The reaction AsH2C(CH3)3(g) → AsHC(CH3)3* + H* (dissociative adsorption; AsHC(CH3)3 goes to the Ga atom and H to the Sb atom) at two bonded surface atoms (bare Ga and bare Sb) on clean (110) face of GaSb (1.58 nm² cell) was studied in r²SCAN+rVV10, where its length of the newly formed As-Ga bond in the product equals 2.45 Å and its length of the newly formed H-Sb bond in the product equals 1.71 Å.